{"compound": "Ra4PbO5", "space_group": "I4", "method": "r²SCAN", "volume [Å3/atom]": 22.4}
{"compound": "Ta2RhSe6", "space_group": "C2/m", "method": "r²SCAN+rVV10", "resistivity–mean free path product along the worst axis [×10⁻¹⁶ Ω m²]": 278}
{"compound": "SrMn2S4", "space_group": "Fdd2", "method": "r²SCAN shifted to the HSE06 gap", "long-wavelength refractive index": 2.77, "electronic dielectric constant": 7.68, "n(589 nm)": 3.00, "birefringence Δn at long wavelengths": 0.598, "birefringence at 589 nm": 1.402, "direct absorption onset at α = 1 μm⁻¹ [eV]": 1.40}
{"compound": "Ca8Au2N3", "space_group": "C2/m", "method": "r²SCAN", "imaginary part of the dielectric constant due to interband transitions at 0.5 eV": 30, "imaginary part of the dielectric constant due to interband transitions at 0.75 eV": 28, "imaginary part of the dielectric constant due to interband transitions at 1 eV": 14, "imaginary part of the dielectric constant due to interband transitions at 1.25 eV": 5.9, "imaginary part of the dielectric constant due to interband transitions at 1.5 eV": 3.2, "imaginary part of the dielectric constant due to interband transitions at 2 eV": 2.8}
{"compound": "Sc2MgCo2", "space_group": "Immm", "method": "r²SCAN", "orbital-resolved DOS at EF for Sc 3d (eV⁻¹ per Sc atom)": 0.46, "orbital-resolved DOS at EF for Co 3d (eV⁻¹ per Co atom)": 0.41}
{"compound": "HfTiW4", "space_group": "F-43m", "method": "r²SCAN", "N(EF) [per eV per atom]": 0.36}
{"compound": "MgZn2Al6", "space_group": "C2/m", "method": "r²SCAN", "distance between the nearest zinc and aluminum atoms [Å]": 2.78, "dNN(Al–Al) [Å]": 2.79, "distance between the nearest magnesium and zinc atoms [Å]": 2.84}
{"compound": "NiRh2", "space_group": "Cmcm", "method": "r²SCAN + spin-orbit coupling", "Ni orbital magnetic moment (spin quantization axis along b) [μB]": 0.056, "local orbital moment on Ni for spin quantisation along the a axis [μB]": 0.058}